{"compound": "Sr3ZrTi2O9", "space_group": "Cmmm, orthorhombic", "system": "-2.25% biaxial strain in the (001) plane, other dimensions held", "method": "LDA", "energy relative to the unstrained cell [meV/atom]": 20.55, "mean in-plane stress, positive in tension [GPa]": -12.21}
{"compound": "WO3", "space_group": "Pm-3m, cubic", "system": "+3% biaxial strain in the (001) plane", "method": "PBEsol", "energy relative to the unstrained cell [meV/atom]": 46.90, "mean in-plane stress, positive in tension [GPa]": 17.19}
{"compound": "zinc-blende AgI", "system": "+3% biaxial strain in the (001) plane, other dimensions held", "method": "PET-OMAD-S (machine-learned potential)", "energy relative to the unstrained cell [meV/atom]": 11.46, "mean in-plane stress, positive in tension [GPa]": 1.687}
{"compound": "LiAuS", "space_group": "Fddd", "system": "+3% biaxial strain in the (100) plane, other dimensions held", "method": "PET-OMat-S+D3(BJ) (machine-learned potential)", "energy relative to the unstrained cell [meV/atom]": 10.52, "mean in-plane stress, positive in tension [GPa]": 2.753}
{"compound": "ScAl5N6", "space_group": "R3, rhombohedral", "system": "+3% biaxial strain in the (11-20) plane, other dimensions held", "method": "LDA", "energy relative to the unstrained cell [meV/atom]": 24.37, "mean in-plane stress, positive in tension [GPa]": 11.65}
{"compound": "Mg2SSe", "space_group": "P-4m2", "system": "-1.6% uniaxial strain along [001]", "method": "PBEsol", "energy relative to the unstrained cell [meV/atom]": 0.463, "uniaxial stress, positive in tension [GPa]": -0.363}
{"compound": "beta-GaS", "space_group": "P63/mmc, hexagonal", "system": "+4.5% biaxial strain in the (0001) plane, other dimensions held", "method": "PBE+D3(BJ)", "energy relative to the unstrained cell [meV/atom]": 32.83, "mean in-plane stress, positive in tension [GPa]": 5.139}
{"compound": "InTe", "system": "sheet, -1% biaxial strain in its plane", "method": "PET-OMAD-S (machine-learned potential)", "energy relative to the unstrained cell [meV/atom]": 1.397, "mean in-plane stress, positive in tension [N/m]": -0.571}
{"compound": "MnPdTe2", "space_group": "P-3m1", "system": "-1.5% uniaxial strain along [0001]", "method": "SevenNet-0 (machine-learned potential)", "energy relative to the unstrained cell [meV/atom]": 0.872, "uniaxial stress, positive in tension [GPa]": -0.813}
{"compound": "TiO2(B)", "system": "-3% biaxial strain in the (001) plane", "method": "GFN1-xTB (tight binding)", "energy relative to the unstrained cell [meV/atom]": 19.28, "mean in-plane stress, positive in tension [GPa]": -10.21}
{"compound": "Nb3Ir", "space_group": "Pm-3n", "system": "-1.2% biaxial strain in the (001) plane", "method": "PBEsol", "energy relative to the unstrained cell [meV/atom]": 8.543, "mean in-plane stress, positive in tension [GPa]": -6.440}
{"compound": "In4PAs2Sb", "space_group": "Amm2, orthorhombic", "system": "+1.6% uniaxial strain along [010], other dimensions held", "method": "MACE-MPA-0 (machine-learned potential)", "energy relative to the unstrained cell [meV/atom]": 1.875, "uniaxial stress, positive in tension [GPa]": 1.217}
{"compound": "monoclinic Ga2S3", "system": "+2.25% shear strain between [100] and [010]", "method": "MACE-MPA-0 (machine-learned potential)", "energy relative to the unstrained cell [meV/atom]": 0.770, "shear stress [GPa]": 0.476}
{"compound": "MoO2Br2", "system": "sheet, +1% biaxial strain in its plane", "method": "optB88-vdW", "energy relative to the unstrained cell [meV/atom]": 1.640, "mean in-plane stress, positive in tension [N/m]": 0.878}
{"compound": "GeSi5N8", "space_group": "Pm", "system": "-3% biaxial strain in the (001) plane, other dimensions held", "method": "PET-OMAD-S+D3(BJ) (machine-learned potential)", "energy relative to the unstrained cell [meV/atom]": 33.69, "mean in-plane stress, positive in tension [GPa]": -17.74}
{"compound": "hcp Cu", "space_group": "P63/mmc", "system": "+3% uniaxial strain along [11-20]", "method": "MACE-MPA-0 (machine-learned potential)", "energy relative to the unstrained cell [meV/atom]": 3.483, "uniaxial stress, positive in tension [GPa]": 2.854}
{"compound": "Y6AlC2Pb", "space_group": "P4/mmm, tetragonal", "system": "-3% biaxial strain in the (001) plane", "method": "r2SCAN", "remark": "doubtful: it includes the strain energy of another functional's geometry", "energy relative to the unstrained cell [meV/atom]": 68.41}
{"compound": "Al2PAs", "space_group": "R3m", "system": "+3% biaxial strain in the (0001) plane", "method": "RPBE", "energy relative to the unstrained cell [meV/atom]": 19.32, "mean in-plane stress, positive in tension [GPa]": 4.358}
{"compound": "full-Heusler LiIrGa2", "system": "+3% biaxial strain in the (001) plane", "method": "BLYP", "remark": "doubtful", "energy relative to the unstrained cell [meV/atom]": 5.170}
{"compound": "In5Sb4Bi", "space_group": "Imm2, orthorhombic", "system": "+1.5% biaxial strain in the (001) plane", "method": "PBEsol", "energy relative to the unstrained cell [meV/atom]": 2.524, "mean in-plane stress, positive in tension [GPa]": 0.768}
{"compound": "GaAlAsSb", "space_group": "R3m", "system": "+1.6% biaxial strain in the (0001) plane", "method": "MACE-MPA-0 (machine-learned potential)", "energy relative to the unstrained cell [meV/atom]": 5.005, "mean in-plane stress, positive in tension [GPa]": 1.851}
{"compound": "LiNbO3-type LiTaO3", "system": "-1.6% uniaxial strain along [0001]", "method": "r2SCAN+SOC", "energy relative to the unstrained cell [meV/atom]": 2.002, "uniaxial stress, positive in tension [GPa]": -3.793}
{"compound": "α-Sn2P2O7", "space_group": "P21/c, monoclinic", "system": "-1.5% biaxial strain in the (001) plane", "method": "PBEsol", "energy relative to the unstrained cell [meV/atom]": 2.386, "mean in-plane stress, positive in tension [GPa]": -1.325}
{"compound": "CdI2", "system": "sheet, +1.5% biaxial strain in its plane", "method": "PET-OMat-S (machine-learned potential)", "energy relative to the unstrained cell [meV/atom]": 2.271, "mean in-plane stress, positive in tension [N/m]": 0.433}